{"compound": "Cd-site-doped CdTe (F-43m) with 9.0×10²⁰ In atoms per cm³ (6.25% of that sublattice)", "system": "periodic array of neutral dopants, at the undoped r2SCAN+rVV10 lattice, no spin-orbit coupling", "method": "TASK on r2SCAN geometries", "remark": "not checked against measurements; its carriers are neither clearly free nor bound; the conduction band edge is ill-defined", "change in energy on doping of the lowest component of the split majority-spin conduction band edge [eV]": -0.546, "spectral weight of the lowest CBM-derived majority-spin level [%]": 61, "doping-induced shift of the second-lowest sublevel of the split conduction band edge (majority spin) [eV]": 0.489, "majority-spin spectral weight of the second-lowest split conduction-band-edge level [%]": 37}